{"formula": "amorphous oxide with a metal composition of In:Ga:Zn = 1:1:2", "case": "Zn atom (bonded to 4 O; to 5 O without the defect; 2.39 Å from the defect) at an O vacancy holding one H (charge +1; as H on metal; the missing O was bonded to 1 In, 1 Ga and 2 Zn; nearest metals In at 2.0 Å, Zn at 2.3 Å, Zn at 2.4 Å, Ga at 2.7 Å and Zn at 3.5 Å)", "xc": "HSE06 on r²SCAN geometries", "remark": "such values missed their lab check; a learned potential made the glass; includes a lasting rearrangement of the glass", "⁶⁷Zn quadrupolar coupling constant C_Q [MHz]": -22.2}
{"formula": "non-crystalline InGaZnO4 formed by cooling at 3 kelvin per picosecond", "case": "Zn atom (bonded to 4 O; 2.67 Å from the defect) at an O vacancy holding one H (charge +1; as H on metal; the missing O was bonded to 2 Ga and 1 Zn; nearest metals Ga at 1.8 Å, Ga at 2.0 Å, Zn at 2.7 Å, Zn at 2.9 Å and Zn at 3.2 Å)", "xc": "LAK on r²SCAN geometries", "remark": "such values missed their lab check; a learned potential made the glass", "⁶⁷Zn quadrupolar coupling constant C_Q [MHz]": 31.6}
{"formula": "amorphous In-Ga-Zn oxide (In:Ga:Zn = 2:1:2)", "case": "Zn atom (bonded to 4 O; 2.38 Å from the defect) at interstitial H (charge -1; as a hydroxyl; nearest metals Zn at 2.4 Å, Ga at 2.5 Å, Ga at 2.6 Å, In at 2.8 Å and Ga at 2.8 Å)", "xc": "HSE06 on r²SCAN geometries", "remark": "such values missed their lab check; a learned potential made the glass; the structure isn't a minimum in HSE06; it may ionize in a larger cell; metals trap two of the electrons, and in HSE06 such forms are almost never as stable as charge +1; includes a lasting rearrangement of the glass", "⁶⁷Zn quadrupolar coupling constant C_Q [MHz]": 28.3}
{"formula": "amorphous oxide with a metal composition of In:Ga:Zn = 4:2:3", "case": "Zn atom (bonded to 4 O; 3.30 Å from the defect) at an O vacancy holding one H (charge -1; as H on metal; the missing O was bonded to 3 In; nearest metals In at 1.4 Å, In at 2.1 Å, In at 2.3 Å, Zn at 2.9 Å and Zn at 3.3 Å)", "xc": "DFT (r2SCAN)", "remark": "such values missed their lab check; a learned potential made the glass; it may ionize in a larger cell; metals trap two of the electrons, and in HSE06 such forms are almost never as stable as charge +1", "⁶⁷Zn quadrupolar coupling constant C_Q [MHz]": 25.9, "ηQ": 0.69}